DFT results

P-4m2 Si3Ge with 7.5×10²⁰ Sn atoms/cm³ occupying 6.25% of the Ge positions, atomically ordered alloy, neutral dopants on a regular lattice, r2SCAN cell of the dopant-free crystal, SOC off | LAK on r2SCAN geometries (remark: the same calculation in HSE06 missed its lab check) | computed energy gap change due to doping, between the band edges of host character: -0.032 eV
F-43m 3C-SiC with Te impurities filling 3.12% of the Si sites (N_Te = 1.5×10²¹ cm⁻³), neutral dopant in a -43m configuration, repeated periodically, cell clamped at the dopant-free r2SCAN lattice, SO coupling ignored | HSE06 on r2SCAN geometries (remark: this method missed its lab check; another form is close in energy, and other methods may prefer it) | computed energy gap change due to doping, between the band edges of host character: -0.171 eV
β-Ga2O3 (C2/m) with W on 1.67% of the Ga sites (6.3×10²⁰ cm⁻³), periodic array of neutral dopants, site beside 6 O, at the undoped r2SCAN lattice, site symmetry m, no spin-orbit coupling | DFT (r2SCAN) (remark: the same calculation in HSE06 missed its lab check; dopant states pin the Fermi level, so the carrier count is an estimate) | computed energy gap change due to doping, between the band edges of host character: 0.063 eV
ZnO (space group P6_3mc) doped with 8.8×10²⁰ cm⁻³ of Ti replacing 2.08% of the Zn atoms, neutral dopants on a regular lattice, r2SCAN cell of the dopant-free crystal, SOC off | DFT (r2SCAN) (remark: the same calculation in HSE06 missed its lab check) | computed energy gap change due to doping, between the band edges of host character: -0.007 eV
c-Si (Fd-3m) at a substitutional Te doping level of 3.9×10²⁰ cm⁻³ (atomic fraction 0.781%), neutral dopants on a regular lattice, r2SCAN cell of the dopant-free crystal, SOC off | DFT (r2SCAN) (remark: the same calculation in HSE06 missed its lab check) | computed energy gap change due to doping, between the band edges of host character: -0.068 eV
SnO2 (P42/mnm) with H on 2.08% of the O sites (1.1×10²¹ cm⁻³), periodic array of neutral dopants, at the undoped r2SCAN lattice, no spin-orbit coupling | TASK on r2SCAN geometries (remark: the same calculation in HSE06 missed its lab check) | computed energy gap change due to doping, between the band edges of host character: 0.222 eV
P-4m2 Si3Ge doped with 1.5×10²¹ cm⁻³ Bi (4.17% of the Si sites), ordered alloy, periodic array of neutral dopants, site beside 2 Si and 2 Ge, at the undoped r2SCAN lattice, site symmetry mm2, no spin-orbit coupling | LAK on r2SCAN geometries (remark: the same calculation in HSE06 missed its lab check; another form is close in energy, and other methods may prefer it) | computed energy gap change due to doping, between the band edges of host character: -0.039 eV
monoclinic Ga2O3 (β phase, C2/m) with a substitutional Hf density of 9.5×10²⁰/cm³ (2.5% of the Ga lattice sites), neutral dopant in a periodic supercell, site coordinated by 6 O, undoped r2SCAN lattice parameters, without SOC | LAK on r2SCAN geometries (remark: the same calculation in HSE06 missed its lab check) | computed energy gap change due to doping, between the band edges of host character: 0.071 eV
F-43m InAs host with silicon incorporated at 3.12% of the arsenic lattice positions (5.6×10²⁰ cm⁻³), without spin-orbit coupling, r2SCAN+rVV10 cell size and shape kept as before doping, periodically spaced neutral dopants | TASK on r2SCAN geometries (remark: the same calculation in HSE06 missed its lab check) | computed energy gap change due to doping, between the band edges of host character: 0.007 eV
In-site-doped In2O3 (Ia-3) with [Ga]/([Ga] + [In]) = 3.12% (9.5×10²⁰ cm⁻³), charge-neutral periodic doping, site bonded to 6 oxygen atoms, cell fixed to the undoped r2SCAN lattice, dopant site symmetry -3, no spin-orbit interaction | LAK on r2SCAN geometries (remark: the same calculation in HSE06 missed its lab check; another form is close in energy, and other methods may prefer it) | computed energy gap change due to doping, between the band edges of host character: -0.031 eV
P-4m2 Si3Ge with 7.5×10²⁰ Sb atoms/cm³ occupying 6.25% of the Ge positions, atomically ordered alloy, neutral dopants on a regular lattice, r2SCAN cell of the dopant-free crystal, SOC off | TASK on r2SCAN geometries (remark: the same calculation in HSE06 missed its lab check) | computed energy gap change due to doping, between the band edges of host character: -0.100 eV
F-43m InAs host with magnesium incorporated at 3.12% of the indium lattice positions (5.6×10²⁰ cm⁻³), without spin-orbit coupling, r2SCAN+rVV10 cell size and shape kept as before doping, periodically spaced neutral dopants | DFT (r2SCAN) (remark: the same calculation in HSE06 missed its lab check) | computed energy gap change due to doping, between the band edges of host character: 0.075 eV
C-substituted Ge (Fd-3m, dopant site fraction 3.12%, dopant density 1.4×10²¹ cm⁻³), periodically repeated neutral dopants, lattice constants fixed at the undoped r2SCAN values, no SOC, L-point conduction band edge | TASK on r2SCAN geometries (remark: the same calculation in HSE06 missed its lab check; other states lie between the host-like edges; the band edge that is followed isn't the host's outermost in this method) | computed energy gap change due to doping, between the band edges of host character: -0.151 eV
crystalline InGaZnO4 (R3m) containing 4.9×10²⁰ cm⁻³ of substitutional Al on 4% of the Ga positions, layered Ga/Zn ordering, periodically repeated neutral impurities, r2SCAN lattice of the pure host crystal, spin-orbit coupling not included | TASK on r2SCAN geometries (remark: the same calculation in HSE06 missed its lab check) | computed energy gap change due to doping, between the band edges of host character: 0.025 eV